r2SCAN meta-GGA run on Ti4CuSnN2 [P-6m2] finished: average Ti Bader charge = 1.46 e, average Cu Bader charge = -1.11 e, average Sn Bader charge = -0.92 e, average N Bader charge = -1.90 e
r2SCAN+U run on CuMgAs2O7 [P21/c] finished: closest As–O contact distance = 1.65 Å, closest Cu–O contact distance = 1.93 Å, closest Mg–O contact distance = 2.03 Å
r2SCAN+rVV10 run on C14H13N5OZn [P-1] finished: average Bader volume of Zn = 9.2 Å³, average Bader volume of C = 10.0 Å³, average Bader volume of O = 13.4 Å³, average Bader volume of N = 13.3 Å³, average Bader volume of H = 6.5 Å³
r2SCAN+rVV10 shifted to the HSE06 gap run on Rb2HgTcCl6 [C2/m] finished: static refractive index n(0) = 1.79, optical permittivity ε_opt = 3.20, real part of the complex refractive index at 589 nm = 1.90, optical birefringence (λ → ∞) = 0.060, birefringence (λ = 589 nm) = 0.177, absorption threshold for vertical transitions at α = 1 μm⁻¹ = 2.53 eV
r2SCAN meta-GGA run on Ti2NbAl3 [Cmmm] finished: elastic stiffness constant C11 = 179 GPa, elastic stiffness constant C12 = 121 GPa, elastic stiffness constant C13 = 98.1 GPa, elastic stiffness constant C22 = 185 GPa, elastic stiffness constant C23 = 96.2 GPa, elastic stiffness constant C33 = 196 GPa
r2SCAN meta-GGA run on SrZrTeO6 [P-31c] finished: conduction-band effective mass parallel to the ab plane = 0.61 m₀, c-axis electron effective mass = 3.8 m₀
r2SCAN meta-GGA run on CaZn2Al2 [I4/mmm] finished: modulus of elasticity in shear = 42.2 GPa, Young's modulus (Y) = 105 GPa, lateral contraction ratio ν = 0.25, mass density = 3.93 g cm⁻³, K = 68.7 GPa, universal anisotropy factor A_U = 0.30
r2SCAN+rVV10 run on Tl3BiPo [P21/m] finished: principal EFG component V_zz at the Bi site = -55.5 ×10²¹ V/m², electric field gradient asymmetry η at the bismuth nucleus = 0.27, magnitude of e²qQ/h at the Bi site = 566 MHz, highest Bi NQR frequency = 93.8 MHz, principal EFG component V_zz at the Po site = 15.3 ×10²¹ V/m², electric field gradient asymmetry η at the polonium nucleus = 0.57
r2SCAN+rVV10 run on La4PtSe2S [P2/m] finished: average Bader volume of La = 22.8 Å³, average Bader volume of Pt = 34.8 Å³, average Bader volume of Se = 32.9 Å³, average Bader volume of S = 28.8 Å³
r2SCAN shifted to the HSE06 gap run on Rb2XeF8 [Imm2] finished: absorption threshold for vertical transitions at α = 1 μm⁻¹ = 4.53 eV, calculated energy difference ΔE (absorption onset minus band gap) = 0.12 eV, absorption threshold for vertical transitions at α = 10 μm⁻¹ = 4.53 eV, linear absorption coefficient (direct transitions, 589 nm) = 0.00 per μm, theoretical maximum power conversion efficiency of a 0.5 μm thick solar cell from direct absorption = 0.0 %
r2SCAN+rVV10 run on Na2InGaBr4 [P2/m] finished: effective electron mass at 11° to the [101] direction = 0.46 m₀, effective electron mass at 14° to the [10−1] direction = 0.70 m₀, conduction-band effective mass along b = 0.71 m₀
r2SCAN+U run on Mn2O(PO4) [C2/c] finished: valence-band hole effective mass at an angle of 4° to the reciprocal axis c* = 2.7 m₀, hole effective mass m_h* at 4° from [100] = 3.3 m₀, b-axis hole mass m_h,b = 6.7 m₀
r2SCAN meta-GGA run on TiRuAs [Ima2] finished: E_f = -0.79 eV atom⁻¹
r2SCAN meta-GGA run on MgTiIrIn [P4mm] finished: calculated band gap = 0.00 eV
r2SCAN+rVV10 run on NbHTeS [R3m] finished: closest Nb–H contact distance = 2.00 Å, closest Nb–S contact distance = 2.53 Å, closest H–Te contact distance = 2.73 Å
r2SCAN+rVV10 run on KBaAs [P63/mmc] finished: conduction-band effective mass parallel to the ab plane = 0.47 m₀, c-axis electron effective mass = 0.25 m₀
r2SCAN meta-GGA run on EuCdB5O10 [P21/c] finished: site-projected magnetic moment of Eu = 6.01 μB
r2SCAN meta-GGA run on Hf5Sn3Ge [P63/mcm] finished: ρλ along the worst axis = 32.0 ×10⁻¹⁶ Ω m²
HSE06 hybrid DFT run on Hf2CoRhAs2 [Pm] finished: calculated band gap = 1.34 eV
r2SCAN meta-GGA run on Sr3Ag3Al [C2/m] finished: closest Ag–Al contact distance = 2.65 Å, d_NN(Ag–Ag) = 2.86 Å, closest Sr–Ag contact distance = 3.29 Å
r2SCAN+rVV10 run on C4H12AgNS5 [Cc] finished: incompressibility = 12 GPa
r2SCAN meta-GGA run on La2Cr2C3 [C2/m] finished: elastic stiffness constant C46 = 13.0 GPa
r2SCAN meta-GGA run on AgAl5 [P-3m1] finished: Ag 4d electron count per atom (filled states) = 9.8, Ag 4d-band center vs. E_F (occupied states) = -5.82 eV, Al 3p electron count per atom (filled states) = 2.1, Al 3p-band center vs. E_F (occupied states) = -4.44 eV
r2SCAN meta-GGA run on Fe2MnAl [Immm] finished: Fe 3d electron count per atom (filled states) = 6.8, Fe 3d-band center vs. E_F (occupied states) = -2.53 eV, Mn 3d electron count per atom (filled states) = 5.7, Mn 3d-band center vs. E_F (occupied states) = -2.77 eV, Al 3p electron count per atom (filled states) = 2.7, Al 3p-band center vs. E_F (occupied states) = -3.60 eV
r2SCAN meta-GGA run on A15 Nb3Ge [Pm-3n] finished: imaginary dielectric function ε_2 (interband only) at 0.5 eV = 80, imaginary dielectric function ε_2 (interband only) at 0.75 eV = 51, imaginary dielectric function ε_2 (interband only) at 1 eV = 37, imaginary dielectric function ε_2 (interband only) at 1.25 eV = 40, imaginary dielectric function ε_2 (interband only) at 1.5 eV = 37, imaginary dielectric function ε_2 (interband only) at 2 eV = 26
r2SCAN meta-GGA run on Hf4InAl [C2/m] finished: Al 3p electron count per atom (filled states) = 2.3, Al 3p-band center vs. E_F (occupied states) = -2.51 eV
HSE06 hybrid DFT run on CaVF5 [P21/c] finished: maximum absolute site-projected moment within V spheres = 1.50 μB
r2SCAN meta-GGA run on LT-Li6PS5I finished: hole effective mass along the c axis = 1.7 m₀, hole effective mass perpendicular to the bc plane = 2.8 m₀, b-axis hole mass m_h,b = 3.3 m₀
r2SCAN with spin–orbit coupling run on CoIr3 [C2/m] finished: MAE density = 3.30 MJ/m³, anisotropy energy E_ani = 1.1 meV per magnetic atom
r2SCAN+rVV10 run on C6H14O2S2 [P-1] finished: linear pressure coefficient of E_g = -66.4 meV/GPa, calculated band-gap deformation potential dE_g/d ln V = 0.80 eV, calculated direct-gap volume deformation potential a_V = 0.77 eV, K = 12.1 GPa
r2SCAN meta-GGA run on LiTl(CO3)2 [R-3] finished: E_f = -1.47 eV atom⁻¹
r2SCAN meta-GGA run on MgZn2O3 [P-3m1] finished: m_e* (DOS) = 0.27 m₀, effective density of states in the conduction band at 300 K = 3.6e+18 per cm³, energy separation to the next conduction band = 3.48 eV, m_h = 2.0 m₀, m_h* (DOS) = 4.5 m₀, effective valence band density of states (300 K) = 2.4e+20 per cm³